crystal, system, theory, remark, result
amorphous Ga-Zn oxide (Ga:Zn = 2:1), "O atom (bonded to 3 Ga; to 4 Ga without the defect; 1.96 Å from the defect) at interstitial H (charge -1; as a hydroxyl; nearest metals Zn at 2.2 Å, Zn at 2.5 Å, Ga at 2.5 Å, Ga at 2.7 Å and Ga at 2.7 Å)", r2SCAN meta-GGA, such values missed their lab check; a learned potential made the glass; the structure isn't a minimum in HSE06; metals trap two of the electrons; includes a lasting rearrangement of the glass, ¹⁷O C_Q 4.13 MHz; electric field gradient asymmetry parameter 0.47
amorphous oxide with a metal composition of In:Ga:Zn = 5:1:6, "O atom (bonded to 1 In and 3 Zn; 3.03 Å from the defect) at interstitial H (charge -1; as a hydroxyl; nearest metals Zn at 2.3 Å, Zn at 2.6 Å, In at 2.7 Å, In at 2.9 Å and In at 2.9 Å)", LAK on r²SCAN geometries, "such values missed their lab check; a learned potential made the glass; it may ionize in a larger cell; metals trap two of the electrons, and in HSE06 such forms are almost never as stable as charge +1; includes a lasting rearrangement of the glass", ¹⁷O C_Q -2.29 MHz
amorphous In-Ga-O with In:Ga = 3:1, "O atom (bonded to 4 In; to 3 In and 1 Ga without the defect; 3.02 Å from the defect) at an O vacancy (charge 0; the missing O was bonded to 3 In and 1 Ga; nearest metals In at 1.5 Å, In at 2.4 Å, Ga at 2.5 Å, In at 2.6 Å and In at 2.8 Å)", HSE06 on r²SCAN geometries, "such values missed their lab check; a learned potential made the glass; it may ionize in a larger cell; includes a lasting rearrangement of the glass; the sign means little, as η is near 1", ¹⁷O C_Q 2.32 MHz
amorphous oxide with a metal composition of In:Ga:Zn = 2:3:1, "O atom (bonded to 1 In and 2 Ga at 1.88 to 2.21 Å), defect-free, quenched sample 6", HSE06 on r²SCAN geometries, such values missed their lab check; a learned potential made the glass, ¹⁷O C_Q 4.71 MHz
amorphous In-Zn-O with In:Zn = 2:1, "O atom (bonded to 4 In; 3.44 Å from the defect) at an O vacancy holding one H (charge -1; as H on metal; the missing O was bonded to 3 In; nearest metals In at 1.9 Å, In at 2.0 Å, In at 2.7 Å, Zn at 3.0 Å and Zn at 3.1 Å)", LAK on r²SCAN geometries, "such values missed their lab check; a learned potential made the glass; it may ionize in a larger cell; metals trap two of the electrons, and in HSE06 such forms are almost never as stable as charge +1", ¹⁷O C_Q -1.56 MHz
amorphous oxide with a metal composition of In:Ga:Zn = 1:1:4, "O atom (bonded to 1 In, 1 Ga and 2 Zn; to 1 Ga and 3 Zn without the defect; 2.77 Å from the defect) at interstitial H (charge -1; as H on metal; nearest metals Zn at 1.6 Å, Zn at 1.7 Å, Ga at 3.0 Å, Ga at 3.1 Å and Zn at 3.6 Å)", HSE06 on r²SCAN geometries, such values missed their lab check; a learned potential made the glass; usually not the lowest form at this charge, ¹⁷O C_Q -3.34 MHz
amorphous In-Ga-O with In:Ga = 1:5, "O atom (bonded to 3 Ga at 1.86 to 1.94 Å) (the higher in coupling of 2 such), defect-free, quenched sample 7", HSE06 on r²SCAN geometries, such values missed their lab check; a learned potential made the glass, ¹⁷O C_Q 5.49 MHz
amorphous Ga-Zn-O with Ga:Zn = 1:1, "O atom (bonded to 2 Ga and 1 Zn; 3.76 Å from the defect) at an O vacancy (charge 0; the missing O was bonded to 2 Ga and 1 Zn; nearest metals Ga at 1.4 Å, Zn at 1.9 Å, Ga at 2.0 Å, Ga at 3.3 Å and Ga at 3.4 Å)", r2SCAN meta-GGA, such values missed their lab check; a learned potential made the glass, ¹⁷O C_Q 5.42 MHz; electric field gradient asymmetry parameter 0.42